{"compound": "low-cristobalite SiO2(101) carrying 4.9 single (Q³) SiOH groups per 100 Å²", "system": "reaction O-H* + SiF4 → O-SiF3* + HF (first ligand exchange), in-plane supercell area of 1.63 nm²", "method": "rev-vdW-DF2//r2SCAN+rVV10", "remark": "not checked against measurements", "binding energy of the reactant to the surface (negative if bound) [eV]": -0.25, "ΔE_rxn (separated reactants → separated products) [eV]": 0.14, "energy of the separated products relative to the separated reactants for the best site identified [eV]": 0.07, "E(adsorbed products before desorption) − E(separated reactants) [eV]": -0.20, "ΔE_des (gaseous product) [eV]": 0.34}
{"compound": "otherwise Cl-covered Ge(001)-2×1", "system": "reaction GeCl2(g) → GeCl2* (addition to dangling bonds; the Ge atom bridges the two sites) at the two atoms of one dimer (bare Ge and bare Ge), 2.56 nm² cell", "method": "RPBE//r2SCAN+rVV10", "remark": "not checked against measurements; one of the step's bonds has already formed", "E_ads of the unreacted molecule (negative = bound) [eV]": 0.80}
{"compound": "amorphous Si3N4 with surface concentrations [F] = 4.3 nm⁻² and [NH] = 4.3 nm⁻²", "system": "etch step (*N)SiF3 + CH3F(g) → *N(CH3) + SiF4(g) (CH3F breaking the last Si-N back bond; once the site has reacted with 2 HF), scission of the 1.67 Å bond at the Si with starting bonds Si-F 1.57, 1.58, 1.58 Å and Si-N 1.67 Å, in-plane cell area 1.16 nm²", "method": "HSE06-D3(BJ)//r2SCAN+rVV10", "remark": "not checked against measurements; one patch of a glass that a learned potential made; one site of one small amorphous model; the surface is metastable, as it has a lower form", "adsorption energy ΔE_ads of the unreacted species (more negative = more strongly bound) [eV]": -0.38}
{"compound": "Si(111), with one H on each top Si atom", "system": "etch step (*Si)3SiH + NF2(g) → (*Si)3Si• + NHF2(g) (NF2• taking H), 1.15 nm² cell", "method": "r2SCAN+rVV10", "remark": "not checked against measurements", "adsorption energy ΔE_ads of the unreacted species (more negative = more strongly bound) [eV]": -0.11, "ΔE (separated reactants → separated products) [eV]": 0.26, "ΔE_rxn from isolated reactants to adsorbed products (before desorption) [eV]": 0.01, "E_des of the gaseous product [eV]": 0.24}